When an O atom (neighbours In at 2.07 Å (which has 6 O), In at 2.12 Å (6 O), In at 2.21 Å (6 O), Zn at 2.30 Å (5 O)) in In-Ga-Zn oxide (amorphous, 10:1:1 metal atomic ratio) (melt-quench model no. 3, without defects, 1 eV smearing, energy calibration from the experimental ZnO peak position) is calculated with r2SCAN with half a core hole (remark: not checked against measurements; a learned potential made the glass), the cross section at the 1st of 3 maxima in the O K-edge NEXAFS spectrum is 1.18 Mb, the O K-edge XANES peak height (absolute cross section, 2nd of 3 peaks) is 0.91 Mb and the O K-edge XANES intensity at the top of peak 3 of 3 (as a cross section) is 0.87 Mb.